First-principles data

According to r2SCAN+rVV10, B2 FeCo (P = 4.5 GPa) has a density of states within about 0.2 eV of the Fermi level of 0.365 states/eV per atom, a mean Fermi velocity of 6.352 10⁵ m/s, a spin polarisation near the Fermi level of -30.60 % and a largest spin moment on one atom of 3.004 μB. As measured, FeCo (Pm-3m) at ambient pressure has an ordered moment of 2.9 μB (for Fe).
According to rev-vdW-DF2, HgBr in Fm-3m, #225 has a density of states within about 0.2 eV of the Fermi level of 0.590 states/eV per atom, a mean Fermi velocity of 6.240 10⁵ m/s and an energy relative to the I4/mmm structure of 222.0 meV/atom.
According to LDA, WRu in Cmmm (on the lattice of WMo) has a density of states within about 0.2 eV of the Fermi level of 1.267 states/eV per atom and a mean Fermi velocity of 4.225 10⁵ m/s.
According to LAK, rock-salt TaC in Fm-3m has a density of states within about 0.2 eV of the Fermi level of 0.296 states/eV per atom and a mean Fermi velocity of 10.41 10⁵ m/s.
According to LDA, MoTiS4 in P-6m2, #187 (+0.75% axial strain in the [1-100] direction) (remark: doubtful: the average over energy may be far from the value at the Fermi level itself, and can even change the other way) has a density of states within about 0.2 eV of the Fermi level of 0.233 states/eV per atom.
According to PBE, NiFeBa2O6 in P4/mmm, #123 has a density of states within about 0.2 eV of the Fermi level of 0.713 states/eV per atom, a spin polarisation near the Fermi level of -65.55 % and a largest spin moment on one atom of 2.801 μB.
According to LDA, ScZr2Al in Fm-3m has a density of states within about 0.2 eV of the Fermi level of 1.037 states/eV per atom and a mean Fermi velocity of 2.453 10⁵ m/s.
According to LDA, Co3Sn3Si in Cm (+1% biaxial strain in the (001) plane) has a density of states within about 0.2 eV of the Fermi level of 0.603 states/eV per atom, an energy relative to the unstrained cell of 1.796 meV/atom and a mean in-plane stress, positive in tension of 1.658 GPa.
According to r2SCAN, ZrTa2HfSi4 in Pmm2, #25 has a density of states within about 0.2 eV of the Fermi level of 0.397 states/eV per atom.
At the PBE level, Sn2CuAgNi4 in P4/mmm, #123 (applied [100]–[001] shear of +1.5%) shows a density of states within about 0.2 eV of the Fermi level of 0.596 states/eV per atom, an energy relative to the unstrained cell of 0.754 meV/atom and a shear stress of 1.183 GPa.
According to rSCAN, Hf5Sr in P2/m, #10 (+2.25% axial strain in the [010] direction) has a density of states within about 0.2 eV of the Fermi level of 1.144 states/eV per atom.
At the LDA level, Zn2SeTe in R-3m, #166 shows a density of states within about 0.2 eV of the Fermi level of 0.325 states/eV per atom and a mean Fermi velocity of 6.336 10⁵ m/s.